Calculated properties

Formula  Space group  System  Theory  Remark  Result  expt.
francium potassium silver antimonide Fr3K2AgSb2  R-3m  Te substitutional on Sb, 1 out of 8  HSE06  doubtful: it includes the strain energy of another functional's geometry  ΔE_sub -0.4 eV  -
AlOCl  -  neutral Cl vacancy in a sheet, 24-atom cell  PBEsol  doubtful  EA 4.5 eV  -
indium aluminum antimonide In5AlSb6  P3m1  neutral Li at an interstitial site, supercell size: 36 atoms  HSE06  doubtful  total magnetic moment per cell 0.000 μB; highest spin moment of any atom 0.000 μB  -
tin sulfide SnS  P4/nmm  (001) surface plane, film 11.8 angstroms in thickness  HSE06  -  theoretical Eg 1.4 eV  bulk SnS (phase not stated): band gap = 1.11 eV (77 K, optical absorption)
MoSTe  Pmmn  two-dimensional (2D) nanosheet, 2-layer-thick film  HSE06+D3  -  cleavage energy Ecl 0.3 J/m2  -
Ca-Y-In compound Ca4YIn5  P4/mmm  (110) surface plane, film 10.7 angstroms in thickness  HISS  -  electron work function 3.4 eV  -
HfZr2Se3Te3  Cm  sheet, 1 layer  r2SCAN+SOC  doubtful: it includes the strain energy of another functional's geometry  heat of formation -1.3 eV atom⁻¹  -
NaTl2CrCl6  P-3m1  -  HSE06  -  highest spin moment of any atom 2.879 μB  -
Co2GeRuSi2  P4mm  (110) surface plane, film 4.1 angstroms in thickness  PBEsol  -  electronic DOS in a window of about ±0.2 eV centered on the Fermi energy 0.646 states/eV per atom; highest spin moment of any atom 0.000 μB  -
β-BW  Cmcm  Mo substitutional on W, 1 out of 14  r2SCAN  -  electronic DOS in a window of about ±0.4 eV centered on the Fermi energy 0.361 states/eV per atom  -
palladium boride Pd2B  Pnnm  Cd substitutional on Pd, 1 out of 16  LDA  -  electronic DOS in a window of about ±0.4 eV centered on the Fermi energy 0.252 states/eV per atom  -
bismuth molybdenum oxide Bi6MoO12  R-3  Ge substitutional on Bi, 1 out of 18  r2SCAN+D3(BJ)  -  total magnetic moment per cell 1 μB; highest spin moment of any atom 0.483 μB  -
Fe-Au-Pd compound Fe2Au4Pd3  C2/m  -  r2SCAN+rVV10  -  electronic DOS in a window of about ±0.4 eV centered on the Fermi energy 0.582 states/eV per atom; spin polarization near EF -51.44 %; highest spin moment of any atom 3.490 μB  -
ordered Mg0.75Hg0.25Te  P-43m  -  WC  -  heat of formation -0.7 eV atom⁻¹  -
calcium nickel arsenide CaNi6As4  P-6m2  Cu substitutional on Ni (11-fold site), 1 out of 18  r2SCAN  -  ΔE_sub 0.6 eV  -
cobalt nickel arsenide CoNiAs  P-62m  (10-10) surface plane, film 15.6 angstroms in thickness  PBEsol  -  theoretical Eg 0.0 eV  -
ordered CuS0.5Te0.5  P4mm  -  r2SCAN+D3(BJ)  -  electronic DOS in a window of about ±0.2 eV centered on the Fermi energy 0.617 states/eV per atom; mean Fermi speed 4.437 10⁵ m/s  -
cadmium zinc oxide CdZn2O3  Cc  -  HSE06  -  length of lattice vector a 5.783 angstrom; lattice constant b 10.09 angstrom; cell parameter along the c axis 5.745 angstrom; theoretical density 6.095 g/cm3; average nearest-neighbour interatomic distance 2.010 angstrom; conventional-cell β 108.8 °  -
hafnium cobalt germanide Hf3CoGe2  Pnma  (001) surface plane, film 15.4 angstroms in thickness  PBEsol  -  electron work function 4.2 eV  -
lead cadmium tin sulfide PbCdSnS3  P3m1  (11-20) surface plane, film 8.1 angstroms in thickness  PBEsol+D3  doubtful: it includes the strain energy of another functional's geometry  specific surface energy 0.7 J/m2  -
galena (PbS)  Fm-3m  I substituting for S, 1 in 16  LMBJ  -  theoretical widest gap in the density of states around EF 1.071 eV; theoretical E_LUMO − E_HOMO 0.000 eV  undoped PbS (cubic, Fm-3m): band gap = 0.41 eV (298 K)
silver copper tin sulfide Ag2CuSnS4  I-4  -  r2SCAN  -  length of lattice vector a 5.707 angstrom; cell parameter along the c axis 10.89 angstrom  -
Ta2Co2AlSb  I-42d  -  HSE06  -  electron effective mass 0.95 m_e  -
TaSi4C5  P3m1  Bi substituting for Ta, 1 in 4  HSE06  -  electronic DOS in a window of about ±0.4 eV centered on the Fermi energy 0.121 states/eV per atom  -